Within DFT-PBEsol, Lu-substituted polar orthorhombic ZrO2 with Lu on 12.5% of cation sites and 3.12% of the O sites vacant to compensate it (mechanically free, single Zr28Lu4O62 SQS, monodomain, long axis as 1, polarization as 3, sign of P taken from the fluorite reference) (remark: not checked against measurements; functionals disagree widely) is found to have a piezoelectric constant d33,f of a clamped film (along c) of -1.37 pm/V.
Within ωB97X-D3(BJ), the gas-phase reaction Ru(EtCp)2 + SiH(NH2)3 → RuH(EtCp) + Si(NH2)3(cyclo[C(CH2CH3)CHCHCHCH]) (second reactant: a molecular model of a hydride on nitride; surface modeled: silicon nitride) (remark: another of the model's groups binds in the highest saddle, which may lie too low) is found to have an activation entropy at 298 K and 1 bar (from separated reactants, singlet path) of -209.8 J/(mol K) and a zero-point contribution to the activation enthalpy (from separated reactants, singlet path) of 6.9 kJ/mol.
Within DFT-PBEsol, wz-AlN with a cation-site Ga concentration of 16.7% (stress-free, Al40Ga8N48 SQS supercell, one configuration) is found to have a static permittivity perpendicular to c (at fixed strain) of 8.54 and a static permittivity along c (at fixed strain) of 9.95.
the dissociation of adsorbed Ta(NH)I to adsorbed TaI and NH on N-terminated ε-TaN(10-11) was studied in r2SCAN+rVV10//rev-vdW-DF2 (remark: the same calculation in rev-vdW-DF2 missed its lab check; the saddle has no imaginary mode on a rigid slab), where its activation barrier from the adsorbed reactant equals 0.91 eV.
the gas-phase dissociative electron attachment e⁻ + HNMe2 → CH2NHMe⁻ + H (parent molecule: dimethylamine) was studied in r2SCAN-D4//ωB97X-D3(BJ) (remark: not checked against measurements), where its thermochemical threshold energy at 0 K equals 4.32 eV.
Within LDA on r2SCAN+rVV10 geometries, a free-standing (-111) slab of monoclinic (P21/c) HfO2 with 6 cation layers (2 substitutional Sc (surface-layer Hf site) and 1 V_O per 44 Å² supercell, clean slab) (remark: not checked against measurements) is found to have a solution energy (taking up bixbyite Sc2O3 and giving off monoclinic HfO2) of 0.049 eV per Sc and a change on doping in the vacuum-level step (face near the dopants minus far face) of -0.79 eV.
Within r2SCAN+rVV10, wurtzite AlN with Sc on 50% of the cation sites ((0001) film at +2% biaxial strain, one quasi-random Al24Sc24N48 cell, single domain) (remark: not checked against measurements) is found to have a piezoelectric constant e33 of 5.03 C/m², a piezoelectric constant e31 of -0.97 C/m², a piezoelectric constant e15 of -0.03 C/m² and a piezoelectric constant e31,f of a clamped film of -8.16 C/m².
Within r2SCAN-D4/SMD//B3LYP-D4 with no outer waters, the aqueous equilibrium [WO4]²⁻ + C2H2O4 ⇌ [WO2(C2O4)(OH)2]²⁻ (ligand, in any protonation state: oxalate) (remark: not checked against measurements, and ωB97M-V/SMD's mean absolute error on binding constants is 8.1 log units) is found to have a log10 of the equilibrium constant at 25 °C of 15.9.
wurtzite AlN alloyed with Ca and Ti at 16.7% and 16.7% of the cation sites, respectively ((0001) film, +3% biaxial strain, one Al32Ca8Ti8N48 SQS) was studied in DFT-r2SCAN (remark: the same calculation in r2SCAN+rVV10 missed its lab check), where its electromechanical coupling kt² equals 16.6 %.
Within ωB97M-V//ωB97X-D3(BJ), the reaction HfCl2(OH)2(g) + e⁻ → HfCl(OH)2(g) + Cl⁻(g) (remark: not checked against measurements) is found to have a thermochemical threshold energy at 0 K of 1.76 eV.
An In atom (bonded to 5 O at 2.07 to 2.28 Å) in underdense amorphous InGaZnO4 of density 5.53 g/cm³ (defect-free quenched configuration #2) was studied in LAK on r2SCAN geometries (remark: such values missed their lab check, which had only other elements; a learned potential made the glass; the sign means little, as η is near 1), where its quadrupole coupling C_Q of ¹¹⁵In equals -96 MHz.
N occupying the oxygen site in a-Ga2O3 (O site originally coordinated by three Ga atoms at 1.83, 1.90 and 1.93 Å) was studied in DFT-r2SCAN (remark: a learned potential made the glass; not checked against measurements, and a related check on crystals missed; a single hole may be bound too weakly; one site in one model), where its effective correlation energy U equals 0.63 eV.